Calculated properties

- Al(C2H5)2Cl* → Al(C2H5)2* + Cl* on Al/Co-terminated CoAl(110): rev-vdW-DF2 (remark: this method puts whole depositions too far uphill) reaction energy (each species adsorbed separately) -0.32 eV
- clean (0001) facet of Ru, reaction Si(nBu)(OH)3 → C4H11O3Si* + H* (by C-H scission; Si(nBu)(OH)3 = butyltrihydroxysilane), 1.01 nm² of surface per supercell: r2SCAN+rVV10 (remark: not checked against measurements) reaction energy (from the separated reactants to the adsorbed products, with the surface annealed) -2.15 eV